Calculated properties

Formula; System; Functional; Remark; Result
Ru(CH₂CHCHCH₂)(CO)₃(a) → Ru(CH₂CHCHCH)(CO)₃(a) + H(a) on the Ru(0001) surface with a preadsorbed oxygen density of 10.1 atoms/nm²; 1.59 nm² cell; optB88-vdW//rev-vdW-DF2; the same calculation in rev-vdW-DF2 missed its lab check on clean surfaces' barriers; "ETS − E(gas-phase reactant) -0.34 eV; difference in gas-referenced transition-state energy between the covered and clean surfaces (covered − clean) 3.32 eV"
β-Si3N4(10-10) with 4.5 NH2 and 4.5 NH per nm²; "band of the Si-N stretch of NH2 bonded to Hf and Si (mixed with the rock of NH2 bonded to Hf and Si; one mode per cell) at the reacting site after the step N-H* + HfCl4 → N-HfCl3* + HCl, 1.3 nm² cell"; rev-vdW-DF2; "not checked against measurements; the product may have lower forms"; integrated IR absorption intensity per cell, polarised along the surface normal 2.6 km/mol
the reaction TiF4* → TiF3* + F* on Si-terminated C54-TiSi2(111) precovered with 8.8 CH3 per nm²; 1.36 nm² cell; harmonic transition-state theory on RPBE//rev-vdW-DF2; "the surface itself rearranges; the layer rearranges into a higher form than its reference, and a lower one may exist; may include a further rebuilding of the surface; DFT didn't follow the whole path; may be too fast, as any rise to the separated fragments isn't counted"; "decadic logarithm of the forward rate coefficient in s⁻¹ at 200 °C -15.5; decadic logarithm of the forward rate coefficient in s⁻¹ at 300 °C -10.9; decadic logarithm of the forward rate coefficient in s⁻¹ at 400 °C -7.7; decadic logarithm of the reactive sticking coefficient at 300 °C in the absence of blocking by the layer -26.7"
reaction MoO(PhEt)* → Mo(PhEt)* + O* on Mo(321) precovered with 13.2 O per nm²; 1.67 nm² cell, PhEt: ethylbenzene; rev-vdW-DF2; "this method missed its lab check on clean surfaces' barriers; the layer has a lower arrangement that the search missed; the barrier may be too high, as the path starts above the reactants' lowest state; the clean surface was searched harder than the layer; it binds differently on the clean surface"; difference in gas-referenced transition-state energy between the covered and clean surfaces (covered − clean) 2.00 eV
H₃PO₄-mediated Si–O bond hydrolysis in Si(GeH₃)₃–OH (SiGe cluster model) in water; 3 further explicit waters, etchant at 1 mol/L, associative path; LC-ωPBE-D3(BJ)/SMD//B3LYP-D4; this method missed its lab check; "effective activation Gibbs energy at 25 °C (maximum rise above the lowest preceding minimum, reactants included) 73.5 kJ/mol; log10 of the Eyring rate constant per bond (s⁻¹) at 25 °C and 1 M etchant -0.1"
Si₂N₂O; Si knock-on, sinoite structure, axes c < b < a, bonded to 3 N and 1 O, 200-atom cell at 0 K, kicked about 3° off [001], 12° from pointing at a bonded neighbour, on a line that passes 0.2 Å from the Si atom 4.8 Å ahead, one trajectory after a recoil of 22.6 eV; RPBE on r2SCAN geometries; not checked against measurements; excess energy of the relaxed damaged cell over the undamaged cell 7.99 eV
reaction GeH₂(GeH₃)-GeH₃ + OH⁻ (Ge-Ge cleavage, aqueous, Ge cluster model); 6 further explicit waters, etchant at 1 mol/L, direct path with no adduct; PBE0-D3(BJ)/SMD//B3LYP-D4; "this method missed its lab check; ωB97M-V's barriers for Ge and SiGe are far above those from measured etch rates"; "effective activation Gibbs energy at 25 °C (maximum rise above the lowest preceding minimum, reactants included) 103.8 kJ/mol; log10 of the Eyring rate constant per bond (s⁻¹) at 25 °C and 1 M etchant -5.4"
a free-standing (001) film of 6 cation layers cut from polar orthorhombic (Pca21) ZrO2; polar axis c, at -1.5% biaxial strain, bare, faces named by its polarization as cut; r2SCAN+rVV10; "not checked against measurements; the film left that phase as it relaxed, and what it became depends on the search"; "average bond length d_avg of O coordinated to 3 metal atoms at the surface with positive polarization charge 2.06 angstrom; mean Bader charge qB of μ_3-O at the surface on the positive side of the polarization -1.29 e"
V_O defect in amorphous In-Sc oxide, In/Sc = 5/1; mean over sites; HSE06 (relaxed in HSE06); "a learned potential made the glass; not checked against measurements"; lowest single-hop vacancy migration barrier, charge +2 0.62 eV
homogeneous gas reaction in which Ru(CH₂CHCHCH₂)(CO)₂ oxidatively adds CH₃OH to afford RuH(CH₂CHCHCH₂)(CH₃O)(CO)₂; -; PW6B95-D3(BJ)//ωB97X-D3(BJ); "the same calculation in ωB97M-V missed its lab check on transition metals' reaction enthalpies; a species has a lower, rearranged form"; ΔH_rxn at 298 K 10.4 kJ/mol
gaseous CoCp(CO)(N2); name: carbonyl(cyclopentadienyl)(dinitrogen)cobalt; B2GP-PLYP-D3(BJ)//ωB97X-D3(BJ); "not checked against measurements; the double hybrid and the other functionals disagree; a ground state's spin is unsure"; adiabatic EA (anion relaxes to weakly associated fragments) -0.66 eV
near-interfacial O_i defect in an a-SiO₂/a-InGaZnO₄ stack; 4.7 Å into the amorphous InGaZnO4 from interface 1, bonded to 1 Ga + 1 In + 1 O at charge +2, bonded to 2 Ga + 2 In at charge -2; HISS; "one site in one model; a metastable level in HSE06; its depth differs with its charge; the same calculation in HSE06 missed its lab check"; (+2/+1) charge transition level above the VBM of amorphous InGaZnO₄ 1.53 eV